HSE06 gives neutral La on the Co site (LaCo) (6-fold site) in La-Co-In compound La3Co2In4 (#143) (27 atoms per supercell, pure elements as reference) (remark: doubtful: it includes the strain energy of another functional's geometry) an E_form of 0.6 eV.
rev-vdW-DF2 predicts that a neutral N vacancy (next to 4 Sc and 2 Zr) in ZrSc3N4 (Pm-3m) (32-atom cell, from the pure elements) (remark: doubtful: it includes the strain energy of another functional's geometry) has an E_form of 4.3 eV.